With scalar-relativistic CCSD(T), we obtain for the isolated neutral Ca–Cu diatomic system (lowest-energy state found, zero impact parameter, as a function of c.m. collision energy) (remark: not checked against measurements) a minimum interatomic separation R_min in a collision at 1 eV of 1.919 Å, a minimum interatomic separation R_min in a collision at 3 eV of 1.732 Å, a minimum interatomic separation R_min in a collision at 10 eV of 1.455 Å, a minimum interatomic separation R_min in a collision at 30 eV of 1.202 Å, a minimum interatomic separation R_min in a collision at 100 eV of 0.932 Å and a minimum interatomic separation R_min in a collision at 300 eV of 0.707 Å. With r2SCAN+rVV10, we obtain for Ca/Nb co-doped rocksalt GaN with 4.17% Ca and 2.08% Nb on the cation sites (unstressed, disorder represented by a single Ga45Ca2NbN48 quasirandom cell) a CN_eff(Ga) of 5.9, a mean bond length at Ga sites of 2.111 Å, a CN_eff(Nb) of 5.9, a mean bond length at Nb sites of 2.098 Å, a CN_eff(Ca) of 6.0 and a mean bond length at Ca sites of 2.296 Å.